According to harmonic transition-state theory on RPBE//rev-vdW-DF2, the reaction Ru(dmbd)(CO)3* → Ru(CH3C(CH2)C(CH2)CH2)(CO)3* + H* on Ru(10-15) precovered with 11.8 H per nm² (1.69 nm² cell, dmbd: 2,3-dimethylbutadiene) (remark: may be too fast, as any rise to the separated fragments isn't counted) has a log10(reaction probability per collision from the gas) at 300 °C, site blocking by the layer ignored of -28.1.
At the harmonic transition-state theory on optB88-vdW//rev-vdW-DF2 level, the reaction Ni(tmeda)Cl2* → NiCl2* + tmeda* on Ni/Si-terminated NiSi(111) precovered with 3.9 I per nm² (1.54 nm² cell, tmeda: tetramethylethylenediamine) (remark: the same calculation in rev-vdW-DF2 missed its lab check on clean surfaces' barriers; the path may rise further; any barrier to entering the layer is left out; only an estimate, as no saddle converged; may be too fast, as any rise to the separated fragments isn't counted) shows a log10(reaction probability per collision from the gas) at 300 °C, site blocking by the layer ignored of 0.0.
According to harmonic transition-state theory on rev-vdW-DF2, the reaction (CH3)2NNH2* → CH3N(CH2)NH2* + H* on Ir(111) precovered with 1.9 (EtCp) per nm² (1.61 nm² cell) (remark: this method missed its lab check on clean surfaces' barriers; any barrier to entering the layer is left out; may be too fast, as any rise to the separated fragments isn't counted) has a log10(reaction probability per collision from the gas) at 300 °C, site blocking by the layer ignored of -0.2.
At the harmonic transition-state theory on RPBE//rev-vdW-DF2 level, the reaction RhCl(PF3)2* → RhCl(PF3)* + PF3* on Rh(111) precovered with 23.5 B per nm² (1.57 nm² cell) (remark: the layer has a lower arrangement that the search missed; the barrier may be far too high, as the path may not begin at the reactant's lowest pose; the surface itself rearranges; the search may have missed a lower arrangement of the layer; may be too fast, as any rise to the separated fragments isn't counted) shows a reactive sticking coefficient at 300 °C (log10) of 0.0.